DFT results

Q: What does DFT-LDA give for the Mo-Cu compound MoCu2 in Fd-3m, cubic?
A: The electronic density of states near the Fermi level (within about 0.2 eV) is 0.800 states/eV per atom.

Q: What does HISS give for TaGeSb in P4/nmm, tetragonal?
A: The electronic density of states near the Fermi level (within about 0.2 eV) is 0.194 states/eV per atom.

Q: What does HSE03 give for TiAg3 in P63/mmc (+2% biaxial strain in the (0001) plane)?
A: The electronic density of states near the Fermi level (within about 0.2 eV) is 0.476 states/eV per atom, the electron spin polarization in an energy window around EF is 20.55 % and the maximum atom-resolved spin moment is 1.547 Bohr magnetons.

Q: What does vdW-DF-cx give for In3Al in Cmmm?
A: The electronic density of states near the Fermi level (within about 0.2 eV) is 0.443 states/eV per atom.